Simulation summary

Task: estimate the transition-state theory on optB88-vdW//r2SCAN+rVV10 (no better than guessing on published processes) result for the initial uptake of bis(ethylcyclopentadienyl)ruthenium after the inhibitor aniline (100 Pa; a full layer wherever it stays) on bare WC(0001), ending in W versus methylated amorphous SiO2 (a model of SiOCH), with 2.8 Si-CH3 and 1.4 OH per nm² (precursor pressure of 10 Pa) (remark: r2SCAN+rVV10 missed its lab check on sticking probabilities; first steps on ideal surfaces, not a film's selectivity; one patch of a glass that a learned potential made; the limits are for a further step that takes 1 s or no time; the slab may have a lower form; this approach missed its lab check on selectivity; uptake on SiOCH is rough; uptake on WC(0001) may be too high).
Answer: lower limit of log10 of the uptake rate on WC(0001) over that on SiOCH (150 °C) 6.0 and upper limit of log10 of the uptake rate on WC(0001) over that on SiOCH (150 °C) 9.7